Crystal; Space group; Case; Method; Remark; X-ray absorption cross section at the first maximum of the sulfur K edge from the Bethe–Salpeter equation [Mb]
LiMoS₂; P1̄, no. 2; element: S, site: S4; the Bethe-Salpeter equation for an X-ray absorption spectrum (on r2SCAN's bands); at one of S's 4 sites; 0.24
LiAlSnS₄; I4̄, no. 82; -; the Bethe-Salpeter equation for an X-ray absorption spectrum (on r2SCAN's bands); -; 0.22